First-principles data

[revPBE+U] VF2 (P42/mnm), (001)-plane biaxial strain: +1%: hole mass (harmonic mean over directions) = 3.166 m_e, largest spin moment on one atom = 2.518 μB
[r2SCAN+rVV10] PtNi3Si4 (R3) (remark: doubtful: it includes the strain energy of another functional's geometry): energy of formation = -0.3 eV/atom
[MACE-MPA-0 (machine-learned potential)] Bi3AlO6 (Cm): energy of formation = -1.7 eV/atom
[HSE06@PBE] 10H-SiC (P3m1), +2.4% uniaxial strain parallel to [1-100]: theoretical smallest direct gap = 4.070 eV; vs experiment: unstrained SiC (3C, F-43m): smallest direct gap = 5.8 eV (X5v-X1c critical point transition, assigned with band calculation, reflectivity)
[DFT-r2SCAN] Co4HfZrSi4 (P4/mmm), +2.4% uniaxial strain parallel to [110]: lattice constant a = 3.748 Å, lattice constant c = 9.493 Å, density = 7.697 g/cm³, mean distance to the nearest neighbour = 2.353 Å, shortest distance from Hf to its first shell of neighbours = 2.860 Å, longest distance from Hf to its first shell of neighbours = 3.008 Å
[GFN1-xTB (tight binding)] 4H-GeC (P63mc), (0001)-plane biaxial strain: +1% (remark: without LO-TO splitting): top optical phonon = 680 cm-1
[RPBE] W6PtAl (Pm-3): density of states within about 0.2 eV of the Fermi level = 0.432 states/eV per atom
[MACE-MPA-0 (machine-learned potential)] Pb2HgGa2O6 (R-3m): shear modulus (Hill average) = 11.22 GPa, Young's modulus (Hill average) = 31.10 GPa, elastic constant C11 = 99.44 GPa, elastic constant C12 = 57.76 GPa, elastic constant C13 = 9.37 GPa, elastic constant C33 = 75.78 GPa